## ZnLuCa in I4mm, tetragonal, on the lattice of CaLaZn
DFT (PBEsol) results
density of states within about 0.2 eV of the Fermi level: 0.904 states/eV per atom
mean Fermi velocity: 3.126 10⁵ m/s
Drude plasma energy (mean over directions): 3.191 eV
Drude plasma energy (in the basal plane): 3.213 eV
Drude plasma energy (along c): 3.146 eV
resistivity times mean free path, ρλ (mean over directions): 18.53 10⁻¹⁶ Ω m²

## Hf4CN3 in Pm-3m, cubic
r2SCAN meta-GGA results
density of states within about 0.2 eV of the Fermi level: 0.262 states/eV per atom

## SnAuNi in I4/mmm, tetragonal, +1.5% uniaxial strain along [100]
DFT-LDA results
density of states within about 0.2 eV of the Fermi level: 0.659 states/eV per atom
energy relative to the unstrained cell: 1.233 meV/atom
uniaxial stress, positive in tension: 1.561 GPa

## W2RuTiN4 in Amm2, orthorhombic
r²SCAN+SOC results
density of states within about 0.2 eV of the Fermi level: 0.424 states/eV per atom

## TiAs in P-6m2, hexagonal, -3% biaxial strain in the (0001) plane, other dimensions held
TPSS results
density of states within about 0.2 eV of the Fermi level: 0.726 states/eV per atom
mean Fermi velocity: 2.703 10⁵ m/s
spin polarisation near the Fermi level: -25.13 %
largest spin moment on one atom: 0.511 μB
energy relative to the unstrained cell: 25.46 meV/atom
mean in-plane stress, positive in tension: -7.534 GPa

## Mg2ScPd2 in C2/m, +1.6% uniaxial strain along [001]
r2SCAN meta-GGA results
density of states within about 0.2 eV of the Fermi level: 0.459 states/eV per atom
energy relative to the unstrained cell: -0.122 meV/atom
uniaxial stress, positive in tension: -0.663 GPa

## Ag2CaGe2 in I4/mmm, tetragonal
r2SCAN meta-GGA results
density of states within about 0.2 eV of the Fermi level: 0.283 states/eV per atom

## RuOI2 in Immm, orthorhombic
optB88-vdW results
density of states within about 0.2 eV of the Fermi level: 0.514 states/eV per atom
mean Fermi velocity: 4.974 10⁵ m/s

## TiMo2Te6 in C2/m, monoclinic
HSE06 hybrid DFT results
remark: doubtful
density of states within about 0.2 eV of the Fermi level: 0.217 states/eV per atom

## SnIrSe4 in C2/m, monoclinic
rVV10 results
density of states within about 0.2 eV of the Fermi level: 0.679 states/eV per atom
shear modulus (Hill average): 15.50 GPa
Young's modulus (Hill average): 41.79 GPa
Poisson's ratio (Hill average): 0.348

## ZnTi3B4 in Pmmm, orthorhombic
DFT-LDA results
density of states within about 0.2 eV of the Fermi level: 0.198 states/eV per atom

## In2RhPd in Fm-3m, cubic
OFR2 results
density of states within about 0.2 eV of the Fermi level: 0.529 states/eV per atom
mean Fermi velocity: 6.598 10⁵ m/s

## PtTe2 in P-3m1, trigonal, -0.5% uniaxial strain along [11-20]
DFT (PBEsol) results
density of states within about 0.2 eV of the Fermi level: 0.419 states/eV per atom
mean Fermi velocity: 5.802 10⁵ m/s
energy relative to the unstrained cell: 0.263 meV/atom
uniaxial stress, positive in tension: -0.588 GPa

## Ni3Sn in P63/mmc, +1.6% biaxial strain in the (10-10) plane
MS0 results
density of states within about 0.2 eV of the Fermi level: 0.699 states/eV per atom
energy relative to the unstrained cell: 6.527 meV/atom
mean in-plane stress, positive in tension: 5.184 GPa

## Hf3Te2 in I4/mmm, tetragonal, +3% uniaxial strain along [100]
r²SCAN+rVV10 results
density of states within about 0.2 eV of the Fermi level: 0.427 states/eV per atom
energy relative to the unstrained cell: 6.523 meV/atom
uniaxial stress, positive in tension: 3.005 GPa

## AlB2-type ZrB2, +6.75% shear strain between [11-20] and [1-100]
TPSS results
density of states within about 0.2 eV of the Fermi level: 0.099 states/eV per atom
energy relative to the unstrained cell: 38.31 meV/atom
shear stress: 17.62 GPa

## Nb4B2SnSe in P-6m2, hexagonal
HSE06 hybrid DFT results
density of states within about 0.2 eV of the Fermi level: 0.310 states/eV per atom
shear modulus (Hill average): 107.8 GPa
Young's modulus (Hill average): 267.9 GPa
elastic constant C11: 287.9 GPa
elastic constant C12: 98.86 GPa
elastic constant C13: 125.2 GPa

## InNbTi2 in Fm-3m, cubic
DFT-LDA results
density of states within about 0.2 eV of the Fermi level: 0.853 states/eV per atom
mean Fermi velocity: 3.643 10⁵ m/s

## Ni2AlCu3 in P3m1, trigonal, on the lattice of Ru3AlNi2
PBEsol+SOC results
density of states within about 0.2 eV of the Fermi level: 0.806 states/eV per atom
largest spin moment on one atom: 0.335 μB
largest orbital moment on one atom, in size: 0.049 μB

## ZnFe6Ge in P4/mmm, tetragonal, +1.6% biaxial strain in the (001) plane
OFR2 results
density of states within about 0.2 eV of the Fermi level: 0.443 states/eV per atom
spin polarisation near the Fermi level: -43.19 %
largest spin moment on one atom: 2.528 μB

## InZnSc in F-43m, cubic
DFT (PBEsol) results
density of states within about 0.2 eV of the Fermi level: 0.242 states/eV per atom
mean Fermi velocity: 3.873 10⁵ m/s
shear modulus (Hill average): 45.51 GPa
Young's modulus (Hill average): 113.6 GPa
elastic constant C11: 132.9 GPa
elastic constant C12: 46.07 GPa

## MoPt2-type VPt2 in Immm
LAK results
density of states within about 0.2 eV of the Fermi level: 0.630 states/eV per atom
mean Fermi velocity: 5.037 10⁵ m/s

## PbCd2SeTe2 in P3m1, on the lattice of PbGe2SeTe2
r²SCAN+rVV10 results
density of states within about 0.2 eV of the Fermi level: 0.094 states/eV per atom

## AlRh2Si in P4/mmm
rSCAN results
density of states within about 0.2 eV of the Fermi level: 0.326 states/eV per atom
mean Fermi velocity: 6.009 10⁵ m/s

## Mo3TaNb2 in Cmm2, orthorhombic
HSE06 hybrid DFT results
density of states within about 0.2 eV of the Fermi level: 0.630 states/eV per atom

## Heusler SnCo2Fe
DFT (PBEsol) results
density of states within about 0.2 eV of the Fermi level: 1.325 states/eV per atom
mean Fermi velocity: 1.902 10⁵ m/s
spin polarisation near the Fermi level: -72.89 %
shear modulus (Hill average): 54.08 GPa
Young's modulus (Hill average): 147.4 GPa
elastic constant C11: 214.8 GPa

## Ru2Al3 in I4/mmm, -4.5% biaxial strain in the (110) plane
OFR2 results
density of states within about 0.2 eV of the Fermi level: 0.243 states/eV per atom
energy relative to the unstrained cell: 82.10 meV/atom
mean in-plane stress, positive in tension: -23.64 GPa

## Y3Au2In in P4/mmm, +1% biaxial strain in the (100) plane
r²SCAN+SOC results
density of states within about 0.2 eV of the Fermi level: 0.563 states/eV per atom
energy relative to the unstrained cell: 1.715 meV/atom
mean in-plane stress, positive in tension: 1.070 GPa

## ZrPtZnIn in F-43m
HSE06 hybrid DFT results
density of states within about 0.2 eV of the Fermi level: 0.330 states/eV per atom
mean Fermi velocity: 6.829 10⁵ m/s

## Mg5Sc3 in I4/mmm
AM05 results
density of states within about 0.2 eV of the Fermi level: 0.914 states/eV per atom

## BiCdP in I212121, orthorhombic
LAK results
density of states within about 0.2 eV of the Fermi level: 0.015 states/eV per atom

## Sc3Sb2Te in P-3m1, trigonal
r²SCAN+SOC results
density of states within about 0.2 eV of the Fermi level: 0.376 states/eV per atom